Simulation summary

1. Ba2Pd3PtAs4 (space group P-4m2): r2SCAN meta-GGA density of states at the Fermi energy including spin-orbit interaction 0.55 per eV per atom
2. TiMnCoPt (space group Pmmm): r2SCAN meta-GGA density of states at the Fermi energy including spin-orbit interaction 0.50 per eV per atom, atomisation energy per atom including spin-orbit effects 4.99 eV atom⁻¹
3. Pd2TaGa (space group P4/mmm): r2SCAN meta-GGA density of states at the Fermi energy including spin-orbit interaction 0.56 per eV per atom
4. Mn7SnN2 (space group P4/mmm): r2SCAN meta-GGA density of states at the Fermi energy including spin-orbit interaction 0.50 per eV per atom
5. SrCa3Au4 (space group P4/mmm): r2SCAN meta-GGA density of states at the Fermi energy including spin-orbit interaction 0.67 per eV per atom
6. V2IrGe (space group P21/m): r2SCAN meta-GGA density of states at the Fermi energy including spin-orbit interaction 0.59 per eV per atom
7. La2PtGa3 (space group Fmmm): r2SCAN meta-GGA density of states at the Fermi energy including spin-orbit interaction 0.79 per eV per atom
8. RuPd2Pt8 (space group C2/m): r2SCAN meta-GGA density of states at the Fermi energy including spin-orbit interaction 1.29 per eV per atom
9. Sr2Au2Sn3 (space group Cmcm): r2SCAN meta-GGA density of states at the Fermi energy including spin-orbit interaction 0.34 per eV per atom
10. CaPt2Ga4 (space group Pnma): r2SCAN meta-GGA density of states at the Fermi energy including spin-orbit interaction 0.37 per eV per atom
11. V12PtGe3 (space group Pmmm): r2SCAN meta-GGA density of states at the Fermi energy including spin-orbit interaction 1.02 per eV per atom
12. Au5GaBi (space group P4/mmm): r2SCAN meta-GGA density of states at the Fermi energy including spin-orbit interaction 0.35 per eV per atom
13. YTa2Fe9 (space group R-3m): r2SCAN meta-GGA density of states at the Fermi energy including spin-orbit interaction 0.48 per eV per atom, atomisation energy per atom including spin-orbit effects 5.09 eV atom⁻¹
14. ErPdPb (space group P-62m): r2SCAN meta-GGA density of states at the Fermi energy including spin-orbit interaction 0.30 per eV per atom
15. Zr4PtCu3 (space group Pmm2): r2SCAN meta-GGA density of states at the Fermi energy including spin-orbit interaction 0.73 per eV per atom, atomisation energy per atom including spin-orbit effects 5.29 eV atom⁻¹
16. CrMnSb2 (space group P-3m1): r2SCAN meta-GGA density of states at the Fermi energy including spin-orbit interaction 0.36 per eV per atom